Formula, Theory, Remark, Energy of formation [eV/atom]
amorphous 39.1Al₂O₃-34.8Ta₂O₅-26.1SiO₂ (mol%), r²SCAN, a learned potential made the glass, -3.01